{"compound": "polar orthorhombic (Pca21) Hf₀.₅Zr₀.₅O₂ with La on 6.25% of the cation sites and Cl on 3.12% of the anion sites", "system": "stress-free, one quasi-random Hf15Zr15La2O62Cl2 cell", "method": "r2SCAN", "remark": "not checked against measurements", "lattice constant a [Å]": 5.333, "b-axis length [Å]": 5.116, "unit-cell parameter c [Å]": 5.141}
{"compound": "polar orthorhombic Pca21 phase of ZrO₂ in which aluminum replaces 6.25% of the cations, filling consecutive cation planes normal to c one at a time, and 1.56% of the oxygen atoms are removed for charge balance", "system": "stress-free, Zr30Al2O63 cell", "method": "PBEsol", "remark": "not checked against measurements", "lattice constant a [Å]": 5.243, "b-axis length [Å]": 5.039, "unit-cell parameter c [Å]": 5.060}
{"compound": "zinc blende AlN co-doped with 25% Mg and 12.5% V on the cation sites", "system": "stress-free, one quasi-random Al30Mg12V6N48 cell", "method": "r2SCAN+rVV10", "remark": "not checked against measurements", "lattice constant a [Å]": 4.456}
{"compound": "magnesium and germanium co-doped GaN, rocksalt phase, at 4.17% and 4.17% of the cation sites, respectively", "system": "stress-free, one quasi-random Ga44Mg2Ge2N48 cell", "method": "PBEsol", "remark": "not checked against measurements", "lattice constant a [Å]": 4.223}
{"compound": "zinc blende Al₀.₆₇Sc₀.₃₃N co-doped with 8.33% Zn and 8.33% Hf on the cation sites", "system": "stress-free, one quasi-random Al24Sc16Hf4Zn4N48 cell", "method": "r2SCAN", "remark": "not checked against measurements", "lattice constant a [Å]": 4.604}
{"compound": "Zn₀.₆₇Mg₀.₃₃O in the flat-layer P6_3/mmc-type hexagonal structure (planarity imposed), cation sites 8.33% occupied by In and 4.17% vacant for charge neutrality", "system": "stress-free, one quasi-random Zn26Mg16In4O48 cell", "method": "r2SCAN", "remark": "not checked against measurements", "lattice constant a [Å]": 3.482, "unit-cell parameter c [Å]": 4.365}
{"compound": "layered hexagonal (held flat) AlN with Zn on 12.5% of the cation sites and W on 4.17% of the cation sites", "system": "stress-free, one quasi-random Al40Zn6W2N48 cell", "method": "PBEsol", "remark": "not checked against measurements", "lattice constant a [Å]": 3.322, "unit-cell parameter c [Å]": 4.247}
{"compound": "BAs", "space_group": "#216", "system": "under a constant hydrostatic pressure of 4 GPa", "method": "PBEsol", "a [Å]": 4.724, "expt.": "BAs (cubic, F-43m) at ambient pressure: a = 4.777 Å (298 K)"}